melt-quenched amorphous InGaZnO4 (quench rate 270 K/ps), O atom (bonded to 1 In and 2 Ga; 2.89 Å from the defect) at interstitial H (charge +1; as a hydroxyl; nearest metals Ga at 2.3 Å, Ga at 2.5 Å, In at 3.2 Å, Ga at 3.4 Å and In at 3.5 Å) by r2SCAN (remark: not checked against measurements; a learned potential made the glass; includes a lasting rearrangement of the glass; without the cell's charged background, about 0.2 eV higher per unit of positive charge; with the core hole its sign may differ) => initial-state O 1s binding-energy shift (relative to its element's mean in the defect-free film) 0.56 eV, initial-state O 1s binding-energy shift (relative to the same atom without the defect) -0.05 eV